With DFT (r2SCAN), we obtain for diffusion of the pair of substitutional Ru and a vacancy on Al sites along the Σ5 (210)[001] symmetric tilt grain boundary in L12 Al3Sc (remark: not checked against measurements) an energy change on moving the defect from bulk Al₃Sc to the boundary (negative if energetically favourable) of -1.89 eV.